diamond cubic Si (space group Fd-3m), substitutional arsenic impurity complexed with a substitutional sulfur impurity, charge 0, spin 1/2, about Cs symmetry, nucleus: Si with 4 Si at 2.36 to 2.37 Å, 5.88 Å from the atom with the most spin, mean of 2 alike | DD-PBE0 on HSE06 geometries (remark: the cell is far too small for this state) | net spin on the atom (in its Voronoi cell) 0.008 electrons
ordered In<sub>0.5</sub>Al<sub>0.5</sub>P (space group P-4m2), bismuth-on-aluminum substitution | DD-RSH-CAM | distance from the Bi atom to its nearest neighbour, P (charge +2) 2.58 Å | displacement of the Bi atom from the lattice site (charge +2) 0.01 Å | distance from the Bi atom to its nearest neighbour, P (charge -1) 2.72 Å | displacement of the Bi atom from the lattice site (charge -1) 0.03 Å
ruthenium at a Σ = 7 (111) twist boundary in an fcc copper bicrystal, 1 solute atom per 1.16 nm² | r2SCAN meta-GGA (remark: not checked against measurements) | free-surface segregation energy from a substitutional site in bulk Cu (negative if bound) (solute at its most stable site on either fracture surface) 0.11 eV
Ge(111):F with one F per top Ge, etch step Br2(g) → Br (on a further Ge) + Br (on a further Ge), with the surface's Ge-Ge and Ge-Ge parted, and Ge-F formed, and Ge-F parted (the first reaction of Br2 near the Ge-Ge back bond of (*Ge)GeF3; once the site has reacted with 2 F2), surface area of 1.25 nm² per cell | r2SCAN+rVV10 (remark: this method missed its lab check on barriers; an adsorbed atom starts beneath the surface; another bond may react more easily) | activation barrier (from the adsorbed state) 1.00 eV | transition-state energy (relative to the separated reactants) 0.65 eV | reverse barrier 1.35 eV | overall barrier (largest rise from any state to a later one) 1.00 eV
zinc-blende AlAs (space group F-43m), B on As's site, neutral, 2 unpaired electrons, 1e20 defects/cm³ | r2SCAN + T-matrix and Boltzmann transport (remark: this method missed its lab check; leaves out scattering by the defect's spin or reorientation; rough, as its electronic state depends on the k-points; sensitive to a small gap between the defect's levels) | lattice thermal conductivity at 300 K (free paths limited by boundaries to 20 nm) 6.09 W/(m K) | lattice thermal conductivity at 300 K (free paths limited by boundaries to 100 nm) 11.0 W/(m K) | lattice thermal conductivity at 300 K (free paths limited by boundaries to 1000 nm) 15.7 W/(m K)
gaseous SnMe(vinyl), name: methyl(vinyl)tin | binary-encounter-Bethe (BEB) theory on G0W0 levels//ωB97X-D3(BJ) (remark: not checked against measurements) | electron energy at the peak of the ionization cross section 62 eV
HF adsorbed on Ru(0001) precovered with 13.8 O per nm², 1.02 nm² cell | optB88-vdW//rev-vdW-DF2 (remark: the same calculation in rev-vdW-DF2 missed its lab check on clean surfaces) | adsorption energy (negative if bound) -0.25 eV | change in adsorption energy from the clean surface (positive if weaker) -0.02 eV
H<sub>2</sub>O on Al/Rh-terminated RhAl(110) in the presence of preadsorbed AlCl (3.0 × 10¹⁴ cm⁻²), in-plane cell area 1.01 nm² | rev-vdW-DF2 (remark: the search may have missed a lower arrangement of the layer) | shortest bond from adsorbate O to surface Al 1.98 Å | longest O-H bond length within the adsorbate 0.99 Å
a-In–Ga–Zn–O with cation ratio In:Ga:Zn = 2:3:1, O atom (bonded to 1 In, 1 Ga and 1 Zn; 2.73 Å from the defect) at an O vacancy (charge +2; the missing O was bonded to 2 In and 1 Ga; nearest metals In at 1.7 Å, Ga at 2.1 Å, In at 2.5 Å, Ga at 2.8 Å and Zn at 3.0 Å) | HSE06 on r2SCAN geometries (remark: such values missed their lab check; a learned potential made the glass; includes a lasting rearrangement of the glass) | quadrupole coupling C_Q of ¹⁷O 6.21 MHz
cyclo[CH<sub>2</sub>CHCHCH<sub>2</sub>CHCHCHCH]* + * → cyclo[CH<sub>2</sub>CHCHCHCHCHCHCH]* + H* over Rh(100) | harmonic transition-state theory on optB88-vdW//rev-vdW-DF2 (remark: the same calculation in rev-vdW-DF2 missed its lab check on barriers) | log10 of the forward rate constant in s⁻¹ (200 °C) 6.9 | log10 of the forward rate constant in s⁻¹ (300 °C) 8.0 | log10 of the forward rate constant in s⁻¹ (400 °C) 8.7 | log10 of the backward rate constant in s⁻¹ (300 °C, per site at unit coverages) 2.9 | log10 of the reaction probability per collision from the gas (300 °C) 0.0
C at O's lattice site in an m-HfO<sub>2</sub>(010) stack between TiN(001) electrodes, excess O 7.5 nm⁻², within the monoclinic HfO<sub>2</sub> layer, d = 9.9 Å from the electrode's outermost plane, interface 1, 3 Hf neighbours, 9.4×10¹³ cm^-2 | LAK (remark: one site in one model; not checked against measurements) | formation energy at the electrode's Fermi level (against graphite and O2 molecules) 9.41 eV
surface step Zr(CH<sub>3</sub>CH(CH<sub>2</sub>)CH<sub>3</sub>)Br<sub>3</sub>* → ZrBr<sub>3</sub>* + CH<sub>3</sub>CH(CH<sub>2</sub>)CH<sub>3</sub>* on ZrAl<sub>3</sub>(110) (D023 structure, Al-terminated) | rev-vdW-DF2 (remark: this method puts whole depositions too far uphill) | reaction energy (each species adsorbed separately) 0.31 eV
monolayer WSe<sub>2</sub>, one impact of a neutral 50 eV Ar atom, normal incidence, aimed at a point 0.1 Å from the middle of the widest gap between the top atoms, trajectory passing 1.81 Å and 1.94 Å from two topmost Se atoms, slab at 0 K | r2SCAN molecular dynamics (remark: one trajectory, not a mean) | kinetic energy of the atoms that stay (at the run's end, after 475 fs) 10.34 eV | gain in potential energy (at the run's end, after 475 fs) 11.09 eV | energy carried off by the damping that stands for the surrounding solid (at the run's end, after 475 fs) 3.01 eV
gas-phase dissociative electron attachment e⁻ + La(NMe2)2(OH) → La(NMe2)(OH) + NMe2⁻ | PBE0-D3(BJ)//ωB97X-D3(BJ) (remark: not checked against measurements) | thermochemical threshold energy at 0 K 2.80 eV
Sr/Mo-codoped HfO<sub>2</sub> in the antipolar Pbca phase, 3.12 cation% Sr and 3.12 cation% Mo, relaxed lattice parameters and positions (zero stress), one Hf<sub>30</sub>SrMoO<sub>64</sub> SQS, no configurational averaging | r2SCAN+rVV10 (remark: not checked against measurements) | calculated band gap (counting any defect levels) 2.0 eV
clean GaSb(110), neutral S atom on Sb's site, 1.58 nm² cell | r2SCAN+rVV10 | Bader charge of the S atom (in the top atomic layer) -0.93 e | Bader charge of the S atom (in the second atomic layer) -0.95 e | Bader charge of the S atom (in the third atomic layer) -0.93 e | Bader charge of the S atom (in the fourth atomic layer) -0.93 e | Bader charge of the S atom (in the sixth atomic layer) -0.91 e
beta-Ga2O3 (space group C2/m), Re on Ga's site, on the Ga site with 4 O neighbours at a mean 1.84 Å, net spin 0 μB at charge +4 and 1 μB at charge +3, in a metastable form at charge +3 | HISS (remark: one vibration describes it poorly; such values missed their lab check) | Huang Rhys factor (charge +4, from the geometry of charge +3) 55 | effective phonon energy (charge +4, along the +4/+3 configuration coordinate) 23 meV | Huang Rhys factor (charge +3, from the geometry of charge +4) 86 | effective phonon energy (charge +3, along the +4/+3 configuration coordinate) 17 meV | emission width at 0 K (electron capture at charge +4) 0.41 eV
hafnon (HfSiO<sub>4</sub>), titanium-on-hafnium substitution, spin magnetic moments of 1 and 2 μB in charge states -1 and -2, respectively | r2SCAN meta-GGA (remark: such values missed their lab check) | relaxation energy (charge -1, from the geometry of charge -2) 1.03 eV | Huang Rhys factor (charge -1, from the geometry of charge -2) 21 | effective phonon energy (charge -1, along the -1/-2 configuration coordinate) 41 meV | effective phonon energy (charge -2, along the -1/-2 configuration coordinate) 34 meV | emission width at 0 K (hole capture at charge -2) 0.54 eV
amorphous In-Zn oxide (In:Zn = 1:1), O atom (bonded to 2 In and 2 Zn; to 2 In and 1 Zn without the defect; 2.70 Å from the defect) at an O vacancy with one H 2.2 Å away (charge -1; as H on metal; the missing O was bonded to 2 In and 1 Zn; the metals nearest to the vacant site are Zn at 1.7 Å, In at 1.7 Å, In at 1.9 Å, Zn at 3.1 Å and Zn at 3.5 Å) | HSE06 on r2SCAN geometries (remark: such values missed their lab check; a learned potential made the glass; it may ionize in a larger cell; metals trap two of the electrons, and in HSE06 such forms are almost never as stable as charge +1) | quadrupole coupling C_Q of ¹⁷O -3.25 MHz
gaseous BCl2(iPr-amd), name: dichloro(N,N'-diisopropylacetamidinato)borane | G0W0@ωB97X-D3(BJ)//ωB97X-D3(BJ) | binding energy of occupied level 19 (counted from the highest, with levels of like energy grouped) 19.3 eV
MoP (space group P-6m2), Rh migration by the vacancy mechanism, on Mo's site, paired with a vacancy of Mo | optB86b-vdW on r2SCAN geometries (remark: not checked against measurements) | solute-vacancy binding energy (positive if they attract) 0.23 eV
amorphous oxide of Ga and Zn in the atomic ratio 1:5, Ga atom (bonded to 4 O; 2.40 Å from the defect) at interstitial H (charge -1; as a hydroxyl; nearest metals Zn at 2.3 Å, Zn at 2.3 Å, Ga at 2.4 Å, Zn at 2.4 Å and Zn at 2.6 Å) | r2SCAN meta-GGA (remark: not checked against measurements; a learned potential made the glass; it may ionize in a larger cell; metals trap two of the electrons, and in HSE06 such forms are almost never as stable as charge +1; without the cell's charged background, about 0.2 eV higher per unit of positive charge; with the core hole its sign may differ) | initial-state Ga 1s binding-energy shift (relative to its element's mean in the defect-free film) 0.12 eV | initial-state Ga 1s binding-energy shift (relative to the same atom without the defect) 0.04 eV
a-In–Ga–Zn–O with cation ratio In:Ga:Zn = 5:1:6, O atom (bonded to 2 In, 1 Ga and 1 Zn; 2.90 Å from the defect) at interstitial H (charge -1; as a hydroxyl; nearest metals Ga at 2.4 Å, In at 2.5 Å, Ga at 2.5 Å, Zn at 2.6 Å and Zn at 2.6 Å) | r2SCAN meta-GGA (remark: such values missed their lab check; a learned potential made the glass; it may ionize in a larger cell; metals trap two of the electrons, and in HSE06 such forms are almost never as stable as charge +1; includes a lasting rearrangement of the glass) | quadrupole coupling C_Q of ¹⁷O -1.75 MHz | field-gradient asymmetry η 0.57
gaseous In(iPr)2, name: diisopropylindium | G0W0@ωB97X-D3(BJ)//ωB97X-D3(BJ) (remark: not checked against measurements) | binding energy of occupied level 7 (counted from the highest, with levels of like energy grouped) 12.1 eV | binding energy of occupied level 8 (counted from the highest, with levels of like energy grouped) 13.5 eV | binding energy of occupied level 9 (counted from the highest, with levels of like energy grouped) 13.9 eV | binding energy of occupied level 10 (counted from the highest, with levels of like energy grouped) 14.6 eV | binding energy of occupied level 11 (counted from the highest, with levels of like energy grouped) 15.0 eV | binding energy of occupied level 12 (counted from the highest, with levels of like energy grouped) 15.5 eV